Calculated properties

r2SCAN-D4//ωB97X-D3(BJ) predicts that the gas-phase dissociative electron attachment e⁻ + AlH(iBu) → AlH + iBu⁻ (remark: not checked against measurements) has a 0 K thermochemical limit for the reaction of 2.01 eV.

PBE0-D3(BJ)//ωB97X-D3(BJ) gives the gas-phase ion-pair formation e⁻ + BCl2(Me-amd) → BCl2⁺ + Me-amd⁻ + e⁻ (Me-amd: N,N'-dimethylacetamidinato) (remark: not checked against measurements) a 0 K thermochemical limit for the reaction of 11.12 eV.

PBE0-D3(BJ)//ωB97X-D3(BJ) predicts that the gas-phase dissociative ionization e⁻ + B(allyl)Me2 → BMe2 + allyl⁺ + 2 e⁻ (remark: not checked against measurements) has a 0 K thermochemical limit for the reaction of 11.74 eV.

B2GP-PLYP-D3(BJ)//ωB97X-D3(BJ) gives dissociative electron attachment to gas-phase AlH2(AsH3) producing AlH2⁻ and AsH3 (remark: not checked against measurements) a 0 K thermochemical limit for the reaction of -0.48 eV.